Computed values

When Ge₅Si₂ [R3m, no. 160] (under an applied pressure of 3 GPa) is calculated with r2SCAN meta-GGA, the cell volume per atom is 21.2 Å³/atom.

We ran HSE06 hybrid DFT on Pd₂Sn [P6₃/mmc, no. 194] and found that its density of electronic states g(E) within roughly 0.2 eV on either side of the Fermi level is 0.324 states/eV per atom.

We ran HSEsol on IrCoAl₂ [P4/mmm, no. 123] (ε_biax = +3% in the (001) plane) and found that its net spin moment is 0.13 μ_B/atom.

When Ge₂SeTe [Pmn2₁, no. 31] is calculated with r2SCAN+rVV10, the a is 3.971 Å, the unit cell dimension b is 11.31 Å, the unit-cell edge length c is 4.640 Å, the ρ is 5.606 g/cm3 and the mean nearest-neighbor separation is 2.640 Å.

We ran HSE06+D3(BJ) on Bi₄As₄Se₈TeS₃ [Pm, no. 6] and found that its computed direct band gap is 0.602 eV.

When magnesium acetylide [P4₂/mnm, no. 136] is calculated with rev-vdW-DF2, the G_Hill is 27.43 GPa, the VRH Young's modulus is 74.00 GPa, the elastic stiffness c11 is 134.7 GPa, the elastic stiffness c12 is 121.1 GPa and the elastic stiffness c13 is 35.75 GPa.

We ran PBEsol+D3 on La₂Li₃AlSn₄ [P4̄m2, no. 115] and found that its density of electronic states g(E) within roughly 0.2 eV on either side of the Fermi level is 0.144 states/eV per atom.

When MnFe₃ [R3̄m, no. 166] (uniaxially strained by +2.4% along [0001]) is calculated with DFT (PBEsol), the cell volume per atom is 10.8 Å³/atom.